Sn3SiO8 (space group Immm)
functional: hybrid DFT (HSE06)
computed largest energy gap near the Fermi level: 3.388 eV
computed HOMO-LUMO gap: 3.388 eV

O1-nickel dioxide (space group P-3m1), Sb on the Ni site, 1 in 9
functional: rVV10
computed largest energy gap near the Fermi level: 0.657 eV
computed HOMO-LUMO gap: 0.000 eV

rhombohedral cadmium metastannate, Cr on the Sn site, 1 in 8
functional: DD-r2SCANH
remark: doubtful
computed largest energy gap near the Fermi level: 2.606 eV
observed: undoped CdSnO3 (ilmenite, R-3): band gap 3.07 eV

GaSF (space group Pnnm), Sb substituting for S, 1 in 8
functional: HSE06+D3
computed largest energy gap near the Fermi level: 1.398 eV
computed HOMO-LUMO gap: 1.398 eV
total spin magnetic moment of the cell: 1 μ_B
largest on-site spin moment: 0.530 μ_B

HCuTlSO5 (space group P2_1/m), neutral O vacancy defect (site 1 of 4), 36-atom cell
functional: hybrid DFT (HSE06)
remark: doubtful: the run may have ended in a false, metastable or unconverged electronic or spin state
computed largest energy gap near the Fermi level: 1.893 eV
computed HOMO-LUMO gap: 1.893 eV

MgZn2S2Se (space group Cm)
functional: evGW0@r2SCAN
computed largest energy gap near the Fermi level: 3.670 eV
computed HOMO-LUMO gap: 3.670 eV

CsZn2BO3Cl2 (space group R32), N on the O site, 1 in 12
functional: r2SCAN+D3(BJ)
computed largest energy gap near the Fermi level: 2.214 eV
computed HOMO-LUMO gap: 2.003 eV

V2CrGaO6 (space group R3), neutral vanadium on the Cr site, 40-atom cell
functional: DFT (r2SCAN)
remark: doubtful
computed largest energy gap near the Fermi level: 0.262 eV
computed HOMO-LUMO gap: 0.262 eV

ordered Hg0.5Zn0.5Se (space group I-42d), In on the Hg site, 1 in 10
functional: hybrid DFT (HSE06)
computed largest energy gap near the Fermi level: 0.892 eV
computed HOMO-LUMO gap: 0.000 eV

InCrS3, neutral Cr-on-In antisite in a sheet, 20-atom cell
functional: hybrid DFT (HSE06)
computed largest energy gap near the Fermi level: 2.071 eV
computed HOMO-LUMO gap: 2.071 eV
total spin magnetic moment of the cell: 15 μ_B
largest on-site spin moment: 3.022 μ_B

RbTlI2 (space group R-3m), In on the Tl site, 1 in 7
functional: HISS
computed largest energy gap near the Fermi level: 3.614 eV
computed HOMO-LUMO gap: 3.614 eV

ordered In0.25Al0.75P (space group P-4m2), neutral In vacancy defect, 64-atom cell
functional: DFT (PBEsol)
computed largest energy gap near the Fermi level: 1.084 eV
computed HOMO-LUMO gap: 0.000 eV